DFT results

- C3Si2 in R3m, +1.5% biaxial strain in the (0001) plane: GFN1-xTB (tight binding) mean electron mass 0.62 m_e
- LiH4CoO4 in P-1, no. 2: r²SCAN+rVV10 mean electron mass 1.11 m_e
- ordered Cd0.5Zn0.5C2N2S2 in I-4, no. 82, +2.4% [001] uniaxial strain, lateral dimensions fixed: PBEsol (remark: doubtful) mean electron mass 2.60 m_e
- InGa2Al3N6 in Cm, no. 8, uniaxial strain ε = -1.5% along [100]: PBEsol mean electron mass 0.24 m_e
- K3Ca2SbO6 in Fddd, no. 70, strained +2.25% in shear between [001] and [010]: PBEsol mean electron mass 0.44 m_e
- chalcopyrite copper aluminum sulfide: PBE+D3(BJ) mean electron mass 0.20 m_e; vs experimental value: electron mass = 0.12 m_e (single crystal, exciton reflectivity analysis)
- KBiTi2O6 in Fm-3m, no. 225, at 4 gigapascals: GLLB-SC mean electron mass 0.38 m_e
- tungsten triselenide in P4/ncc, no. 130: rev-vdW-DF2 mean electron mass 0.37 m_e
- Hf2ZrO6 in I4/mmm, no. 139, at 4 gigapascals: r2SCAN mean electron mass 1.02 m_e
- ordered Sc0.25In0.5Al0.25N in Fmmm, no. 69: r²SCAN+D3(BJ)-ATM mean electron mass 0.18 m_e
- Li5PS4Cl2 in Amm2, no. 38: rev-vdW-DF2 mean electron mass 1.27 m_e
- Al2PAs in P3m1, +2.4% shear strain between [1-100] and [0001]: PBEsol (remark: doubtful) mean electron mass 0.32 m_e